Simulation summary

We ran optB86b-vdW on Hg3AsS4Cl [P63mc] and found that its formation energy is -0.28 eV per atom.